| Formula | Space group | Case | Functional | Remark | Total energy with respect to the P3m1 configuration with 10% unlike-atom pairs [meV atom⁻¹] |
|---|---|---|---|---|---|
| trigonal Cr2TiW2N5 | P3m1 | 5% unlike-species pairs, P3m1 ordering | BEEF-vdW | doubtful: it includes the strain energy of another functional's geometry | -18.17 |